Simulation summary

Task: estimate the DFT (r2SCAN) result for an O atom (bonded to 1 In, 1 Ga and 2 Zn at 1.92 to 2.15 Å) in In-Ga-Zn oxide (amorphous, 5:1:6 metal atomic ratio) (quenched structure 2, no defects) (remark: such values missed their lab check; a learned potential made the glass).
Answer: ¹⁷O quadrupole coupling constant (C_Q) -2.00 MHz and η (EFG) 0.56

Task: estimate the harmonic transition-state theory on optB88-vdW//rev-vdW-DF2 result for the surface dissociation step Hf(NH3)Br4* + * → Hf(NH3)Br3* + Br* on Hf/N-terminated HfN(100) (remark: the same calculation in rev-vdW-DF2 missed its lab check on barriers; the program warned about an electronic state).
Answer: log10 of the forward rate constant in s⁻¹ at 200 °C 5.3, log10 of the forward rate constant in s⁻¹ at 300 °C 6.6, log10 of the forward rate constant in s⁻¹ at 400 °C 7.5 and 300 °C reverse rate constant per site at unit coverages, log10(k/s⁻¹) 10.6

Task: estimate the PBEsol on HSE06 geometries result for a defect pair of a N vacancy defect and P at the Si position (VN–PSi) in β-Si3N4 (space group P63/m) (charge +1, spin 1/2, on the N site with 3 Si at a mean 1.74 Å, about C1 symmetry, nucleus: Si with 3 N at 1.72 to 1.75 Å, 3.1 Å from the atom with the most spin) (remark: this charge is never the stable one).
Answer: Voronoi spin population of the atom 0.136 electrons

Task: estimate the harmonic transition-state theory on rev-vdW-DF2 result for the reaction NH3* + O* → NH2* + OH* on Ni/Si-terminated NiSi(010) (axes b < a < c) (remark: this method missed its lab check on barriers).
Answer: lg(kf/s⁻¹) at 200 °C, site-normalised, unit coverages 7.3, lg(kf/s⁻¹) at 300 °C, site-normalised, unit coverages 8.2, lg(kf/s⁻¹) at 400 °C, site-normalised, unit coverages 8.8 and 300 °C reverse rate constant per site at unit coverages, log10(k/s⁻¹) 9.3

Q: What does optB88-vdW//rev-vdW-DF2 give for the surface step cyclo[CH(SiI2)CHCHCHCH]* → cyclo[CH(SiI)CHCHCHCH]* + I* on the Si-terminated C54-TiSi2(111) surface (remark: the same calculation in rev-vdW-DF2 missed its lab check)?
A: The reaction barrier measured from the adsorbed reactant is 0.10 eV.

Task: estimate the r²SCAN with HSE06 band edges result for As at the Ba position (AsBa) in tetragonal BaTiO3 (space group P4mm) (remark: the perfect host is probably unstable at 0 K; such peaks were too low in GaN).
Answer: emission peak energy for radiative electron capture in charge state +2 1.38 eV

Q: What does r²SCAN+rVV10//rev-vdW-DF2 give for CHCHCHCHCHCC adsorbed on Mo(110) (remark: the same calculation in rev-vdW-DF2 missed its lab check)?
A: The formation energy relative to CH4(g) and H2(g) is 5.63 eV.

Task: estimate the optB88-vdW//r²SCAN+rVV10 result for the reaction O-H* + MoO2Cl2 → O-MoO2Cl* + HCl at a full inhibitor layer of dichlorodimethylsilane (bound by SiMe2Cl2 + H* → SiC2H6Cl* + HCl; 2.8 per nm²), less one molecule per cell, on a-SiO2 with an OH site density of 4.1 sites/nm² (supercell area of 1.45 nm²) (remark: not checked against measurements; one patch of a glass that a learned potential made; the slab has a lower form).
Answer: apparent activation energy relative to the separated reactants 0.14 eV, activation energy from the adsorbed state 0.90 eV, reaction energy with the products still adsorbed, referenced to the separated reactants -0.34 eV and ΔEr for non-interacting reactants going to non-interacting products -0.10 eV

Q: What does ωB97M-V//ωB97X-D3(BJ) give for the vapor-phase conversion of Rh(CH2CHCH2)3 to Rh((CH3)3CNH)(CH2CHCH2)2 by protonolysis with (CH3)3CNH2 (byproduct CH3CHCH2)?
A: The Eckart tunnelling correction κ for the highest-energy TS at 100 °C is 1.8, the Eckart tunnelling correction κ for the highest-energy TS at 200 °C is 1.5, the Eckart tunnelling correction κ for the highest-energy TS at 300 °C is 1.3 and the Eckart tunnelling correction κ for the highest-energy TS at 400 °C is 1.2.

Q: What does rev-vdW-DF2//r²SCAN+rVV10 give for the reaction PhNMe2 → C8H10N* + H* (by C-H scission; PhNMe2 = N,N-dimethylaniline) on W(110) (clean surface) (supercell area of 1.13 nm²) (remark: r2SCAN+rVV10 missed its lab check on barriers)?
A: The activation energy from the adsorbed state is 0.80 eV and the apparent activation energy relative to the separated reactants is -2.46 eV.

Task: estimate the RPBE on r²SCAN+rVV10 geometries result for one Bi atom on free-standing graphene with a four-atom hole (one C and its three neighbours) whose 6 rim atoms each carry one H (remark: not checked against measurements).
Answer: barrier to cross the sheet from its landing position 1.12 eV and Eb for penetration through the sheet, from the most stable site 1.55 eV

Q: What does RPBE//rev-vdW-DF2 give for the reaction CH3CH(CH3)CH3* → CH3C(CH3)CH3* + H* on N/Ti-terminated TiN(100)?
A: The transition-state energy relative to the gas-phase reactant is 2.25 eV.